YGeS [P4/nmm] / PET-OMat-S (machine-learned potential) / cell volume per atom: 21 Å³ per atom
La2CaAs2(100) [P4/mbm], d_slab = 12.0 Å / HSE06 hybrid DFT / theoretical band gap: 0.0 eV
MoTi2Ge2Si4 [C222] / HSEsol / theoretical band gap: 0.0 eV
Na4Ag2PSb [Amm2], neutral P vacancy, 32-atom cell, from the pure elements / PBEsol+D3(BJ) (remark: doubtful: it includes the strain energy of another functional's geometry) / energy of formation: 2.2 eV
MnFe7 [I4/mmm], Cr substituting for Mn, 1 in 4 / PBEsol+DMFT / largest long-lived d-shell local moment in the paramagnetic state: 2.430 μB / maximum instantaneous local moment of a d shell: 2.967 μB
inverse Heusler GaCoMn2, Cr at the Mn position (next to 4 Co and 4 Mn), 1/16 substitution / DFT (PBEsol) (remark: doubtful) / substitution energy: 0.3 eV
Mo6Ta2Ti(10-10) [P-31m], d_slab = 13.3 Å / DFT (PBEsol) / electronic density of states near the Fermi level (within about 0.2 eV): 0.822 states/eV per atom
CoFe4Si(110) [P4/mmm], d_slab = 7.9 Å / N12 / electronic density of states near the Fermi level (within about 0.2 eV): 0.900 states/eV per atom / spin polarization near the Fermi level: -54.10 % / largest local spin magnetic moment μ_spin: 2.664 μB
Hf4AlC2Te [P-6m2], (11-20) surface, 5.0 Å film / optB88-vdW / work function: 4.0 eV
MgVRu2 [P4/mmm], (110) surface, 4.2 Å film / r2SCAN meta-GGA / theoretical band gap: 0.0 eV
Ni4IrLa2Sb3 [P-4m2] / PBEsol+DMFT / largest long-lived d-shell local moment in the paramagnetic state: 0.142 μB / maximum instantaneous local moment of a d shell: 1.005 μB
ZrGeO4 [P2_1/c] / r2SCAN meta-GGA / theoretical direct band gap: 3.168 eV
GeSe2 [C2/m], Te at the Se position, 1/24 substitution / r²SCAN+D3(BJ) / lattice parameter a: 11.12 angstrom / b: 6.153 angstrom / cell parameter along the c axis: 6.253 angstrom / mean dopant-site bond length (CN = 2): 2.574 angstrom / change in average atomic volume: 1.105 %
FeCa4O5 [I4/m] / DFT (PBEsol) / lowest optical phonon frequency at Γ (imaginary shown as negative): -69.51 cm⁻¹
ordered MgS0.8Se0.2(100) [I4/mmm], d_slab = 7.4 Å / SG4 / EA: 3.3 eV
Sc4Te4Se [C2/m], (110) surface, 15.1 Å film / r²SCAN+SOC / electronic density of states near the Fermi level (within about 0.2 eV): 0.510 states/eV per atom